DFT results

Crystal, Space group, Functional, Mean free path of electrons at 300 K [nm]
lanthanum technetium silicide (LaTcSi), P4/nmm, "phonons alone in PBEsol, at 300 K", 3.4